Simulation summary

G0W0@ωB97X-D3(BJ)//ωB97X-D3(BJ) gives gaseous GeH3(SMe) (name: (methanethiolato)germane) a binding energy of occupied level 1 (counted from the highest, with levels of like energy grouped) of 9.2 eV, a binding energy of occupied level 2 (counted from the highest, with levels of like energy grouped) of 10.9 eV, a binding energy of occupied level 3 (counted from the highest, with levels of like energy grouped) of 12.2 eV, a binding energy of occupied level 4 (counted from the highest, with levels of like energy grouped) of 12.6 eV, a binding energy of occupied level 5 (counted from the highest, with levels of like energy grouped) of 13.3 eV and a binding energy of occupied level 6 (counted from the highest, with levels of like energy grouped) of 15.2 eV.

G0W0@ωB97X-D3(BJ)//ωB97X-D3(BJ) predicts that gaseous RuEt(CO) (name: carbonyl(ethyl)ruthenium) (remark: not checked against measurements) has a binding energy of occupied level 1 (counted from the highest, with levels of like energy grouped) of 7.2 eV, a binding energy of occupied level 2 (counted from the highest, with levels of like energy grouped) of 7.7 eV, a binding energy of occupied level 3 (counted from the highest, with levels of like energy grouped) of 7.9 eV, a binding energy of occupied level 4 (counted from the highest, with levels of like energy grouped) of 7.9 eV, a binding energy of occupied level 5 (counted from the highest, with levels of like energy grouped) of 8.2 eV and a binding energy of occupied level 6 (counted from the highest, with levels of like energy grouped) of 8.5 eV.

G0W0@ωB97X-D3(BJ)//ωB97X-D3(BJ) gives gaseous CClBrI (name: bromochloroiodomethyl radical) (remark: not checked against measurements) a binding energy of occupied level 1 (counted from the highest, with levels of like energy grouped) of 8.3 eV, a binding energy of occupied level 2 (counted from the highest, with levels of like energy grouped) of 10.2 eV, a binding energy of occupied level 3 (counted from the highest, with levels of like energy grouped) of 10.7 eV, a binding energy of occupied level 4 (counted from the highest, with levels of like energy grouped) of 11.4 eV, a binding energy of occupied level 5 (counted from the highest, with levels of like energy grouped) of 11.9 eV and a binding energy of occupied level 6 (counted from the highest, with levels of like energy grouped) of 12.0 eV.

G0W0@ωB97X-D3(BJ)//ωB97X-D3(BJ) predicts that gaseous GeHFCl (name: chlorofluorogermyl radical) (remark: not checked against measurements) has a binding energy of occupied level 1 (counted from the highest, with levels of like energy grouped) of 9.9 eV, a binding energy of occupied level 2 (counted from the highest, with levels of like energy grouped) of 12.3 eV, a binding energy of occupied level 3 (counted from the highest, with levels of like energy grouped) of 12.7 eV, a binding energy of occupied level 4 (counted from the highest, with levels of like energy grouped) of 13.2 eV, a binding energy of occupied level 5 (counted from the highest, with levels of like energy grouped) of 13.7 eV and a binding energy of occupied level 6 (counted from the highest, with levels of like energy grouped) of 14.9 eV.

G0W0@ωB97X-D3(BJ)//ωB97X-D3(BJ) gives gaseous TiOF2 (name: difluorooxotitanium) (remark: not checked against measurements) a binding energy of occupied level 1 (counted from the highest, with levels of like energy grouped) of 12.7 eV, a binding energy of occupied level 2 (counted from the highest, with levels of like energy grouped) of 13.0 eV, a binding energy of occupied level 3 (counted from the highest, with levels of like energy grouped) of 13.3 eV, a binding energy of occupied level 4 (counted from the highest, with levels of like energy grouped) of 15.1 eV, a binding energy of occupied level 5 (counted from the highest, with levels of like energy grouped) of 15.4 eV and a binding energy of occupied level 6 (counted from the highest, with levels of like energy grouped) of 16.1 eV.

G0W0@ωB97X-D3(BJ)//ωB97X-D3(BJ) gives gaseous AlH2(NEtMe2) (name: (ethyldimethylamine)dihydridoaluminium) (remark: not checked against measurements) a binding energy of occupied level 1 (counted from the highest, with levels of like energy grouped) of 6.3 eV, a binding energy of occupied level 2 (counted from the highest, with levels of like energy grouped) of 9.8 eV, a binding energy of occupied level 3 (counted from the highest, with levels of like energy grouped) of 10.1 eV, a binding energy of occupied level 4 (counted from the highest, with levels of like energy grouped) of 10.8 eV, a binding energy of occupied level 5 (counted from the highest, with levels of like energy grouped) of 10.9 eV and a binding energy of occupied level 6 (counted from the highest, with levels of like energy grouped) of 12.7 eV.

G0W0@ωB97X-D3(BJ)//ωB97X-D3(BJ) predicts that gaseous Al(CF3)Cl2 (name: dichloro(trifluoromethyl)aluminium) has a binding energy of occupied level 1 (counted from the highest, with levels of like energy grouped) of 12.2 eV.